Simulation summary

Q: What does transition-state theory on ωB97M-V//r2SCAN+rVV10 give for the reaction O-[C5H13O2Si]* + Hf(NEtMe)4 → O-Hf(NEtMe)3* + [C5H13O2Si]NEtMe (Hf(NEtMe)4 = tetrakis(ethylmethylamido)hafnium) at a full inhibitor layer of trimethoxy(propyl)silane (bound by Si(nPr)(OMe)3 + H* → SiC5H13O2* + CH4O; 2.8 per nm²), less one molecule per cell, on a-SiO2 (4.1 OH/nm²) (1.45 nm² cell, gas at 10 Pa) (remark: not checked against measurements; crowded by its periodic images; one patch of a glass that a learned potential made; the slab has a lower form; with estimated vibrations)?
A: The log10 of the rate constant from the adsorbed state in s⁻¹ at 250 °C is -11.8.